Calculated properties

According to HSE06 on r2SCAN geometries, an In atom (bonded to 6 O; 3.26 Å from the defect) at an O vacancy holding one H (charge +1; as H on metal; the missing O was bonded to 1 In and 2 Ga; nearest metals Ga at 1.8 Å, Ga at 2.0 Å, In at 2.6 Å, In at 3.3 Å and In at 3.3 Å) in amorphous In-Ga oxide (In:Ga = 2:1) (remark: such values missed their lab check, which had only other elements; a learned potential made the glass) has a ¹¹⁵In NMR quadrupolar coupling parameter C_Q of -177 MHz.